Simulation summary

r2SCAN meta-GGA predicts that the (1 1 0) surface of bismuth tetratitanate (C2/m) has a surface energy of 0.7 J/m2. r²SCAN+rVV10 predicts that the (115) surface of Ti2AlSi3 (Amm2) has a surface energy of 2.0 J/m2. r2SCAN meta-GGA predicts that the (1 0 1) surface of LaPd₈Cu₄ (I4/mmm) has a surface energy of 1.6 J/m2. r2SCAN meta-GGA predicts that the (2 1 0) surface of YNb₃O₉ (Pmc2₁) has a surface energy of 0.7 J/m2. r2SCAN meta-GGA gives the (11-21) surface of Li₃BiS₃ (P-31m) a surface energy of 0.3 J/m2. r²SCAN+rVV10 predicts that the (1 1 0) surface of Ca₂HgCdS₄ (I-42m) has a surface energy of 0.6 J/m2. r2SCAN meta-GGA predicts that the (1 0 5) surface of ThFe₂Ge₂ (I4/mmm) has a surface energy of 1.4 J/m2. r²SCAN+rVV10 gives the (0 2 1) surface of Cu₂CdGeTe₃Se (Cm) (remark: may be polar) a surface energy of 0.5 J/m2.